Calculated properties

Compound, Case, Method, Remark, "O 1s BE (vs. E_vac of the adsorbate-free surface, one-point calibration to experiment) [eV]", O 1s CLS relative to the substrate component [eV]
pristine monoclinic HfO2(-111), "surface O atom (bonded to 2 Hf, and to C of the adsorbate; level with the adsorbate-free surface's top heavy atom) beside intact adsorbed acetone, areal coverage of 0.76 per square nanometer", PBEsol ΔSCF on r²SCAN+rVV10 geometries, "its lab check passed, but had no case like this; a bond of the surface opens", 536.66, 1.01